| compound | case | method | remark | result |
|---|---|---|---|---|
| Cu self-diffusion along the Σ17 (410)[001] symmetric tilt grain boundary in fcc Cu | - | DFT-r2SCAN | this method missed its lab check | Arrhenius activation energy for diffusion along [001], including any point-defect formation term 0.42 eV; Arrhenius activation energy for diffusion along [1-40], including any point-defect formation term 1.09 eV |
| Se migration along the Σ5 (310)[001] symmetric tilt grain boundary in fcc Ag | - | DFT-PBEsol | the same calculation in r2SCAN missed its lab check; may depend on the cell's width | Arrhenius activation energy for diffusion along [001], including any point-defect formation term 0.68 eV; minimum activation energy over directions, referenced to bulk diffusion -0.80 eV; lowest grain-boundary diffusion activation energy relative to bulk, including the segregation energy -1.31 eV |
| Ti diffusion along the Σ5 (310)[001] symmetric tilt grain boundary in bcc Mo | - | DFT-PBEsol | the same calculation in r2SCAN missed its lab check | Arrhenius activation energy for diffusion along [001], including any point-defect formation term 2.85 eV; Arrhenius activation energy for diffusion along [1-30], including any point-defect formation term 3.25 eV; minimum activation energy over directions, referenced to bulk diffusion -1.53 eV; lowest grain-boundary diffusion activation energy relative to bulk, including the segregation energy -1.47 eV |
| GB diffusion of Ge in fcc Au, Σ9 (221)[1-10] symmetric tilt boundary | - | RPBE | the same calculation in r2SCAN missed its lab check | Arrhenius activation energy for diffusion along [1-10], including any point-defect formation term 0.52 eV; Arrhenius activation energy for diffusion along [11-4], including any point-defect formation term 0.59 eV |
| Ru self-diffusion along the Σ13 (31-40)[0001] symmetric tilt grain boundary in hcp Ru | - | DFT-PBEsol | the same calculation in r2SCAN missed its lab check | Arrhenius activation energy for diffusion along [0001], including any point-defect formation term 2.68 eV; Arrhenius activation energy for diffusion along [5-720], including any point-defect formation term 2.84 eV |
| Rh self-diffusion along the coincidence interface of Rh(111) with N-terminated TiN(111) | 16:13 heterointerface supercell, azimuthal angle 13.9°, misfit strain of -0.4% and -0.4% accommodated in TiN | DFT-r2SCAN | this method missed its lab check; an idealized interface | Arrhenius activation energy for diffusion along [-101], including any point-defect formation term 1.79 eV; Arrhenius activation energy for diffusion along [1-21], including any point-defect formation term 1.79 eV; minimum activation energy over directions, referenced to bulk diffusion -1.91 eV |
| O diffusion along the coincidence interface of Rh(111) with two sheets of graphene | matched at 13:16 surface cells, rotated by 13.9°, graphene strained by -1.6% and -1.6% | RPBE+D4 | the same calculation in r2SCAN missed its lab check; an idealized interface; its dispersion energy is unsure | Arrhenius activation energy for diffusion along [-101], including any point-defect formation term 0.86 eV; Arrhenius activation energy for diffusion along [1-21], including any point-defect formation term 0.86 eV; minimum activation energy over directions, referenced to bulk diffusion -0.58 eV; lowest grain-boundary diffusion activation energy relative to bulk, including the segregation energy -3.91 eV |
| H diffusion along the Σ3 (111)[1-10] symmetric tilt grain boundary in fcc Rh | - | RPBE | the same calculation in r2SCAN missed its lab check | Arrhenius activation energy for diffusion along [1-10], including any point-defect formation term 0.35 eV; Arrhenius activation energy for diffusion along [11-2], including any point-defect formation term 0.35 eV; minimum activation energy over directions, referenced to bulk diffusion -0.02 eV; lowest grain-boundary diffusion activation energy relative to bulk, including the segregation energy -0.01 eV |